Crystal & Case & Theory & Remark & Separation above the conduction band edge of the valley at 0.25 of the way from K to H, undoped host [eV] & Doping-induced change in the energy of the electron valley at 0.25 along the K→H line above the conduction band edge [eV] & E$_v$ − E$_v$,K (undoped host) [eV] & Change on doping in the depth of the valence valley at K below the valence band edge [eV] \\
\hline
2H-phase MoSe$_2$ (P63/mmc) with 4.17% Re-for-Mo substitution (dopant concentration 6.7×10²⁰ cm⁻³) & bulk layered structure, periodically repeated neutral impurities, r2SCAN+rVV10 lattice of the pure host, spin-orbit coupling not included & TASK on r²SCAN+rVV10 geometries & not checked against measurements & 0.032 & -0.007 & 0.330 & -0.002 \\